compound & case & method & remark & segregation energy from its most stable site in bulk Ir (negative if bound) (most stable site) [eV] \\
\hline
aluminum at a Σ3 (112)[1-10] symmetrical tilt grain boundary in face-centered cubic iridium & 1.38 solute atoms per nm² & RPBE & the same calculation in r2SCAN missed its lab check & -0.08 \\